one adsorbed Ti atom on a (0001)-oriented Ru substrate compressed by 1.5% along both in-plane directions was studied in PBEsol (remark: not checked against measurements), where its hopping diffusion barrier in the easiest direction equals 0.378 eV.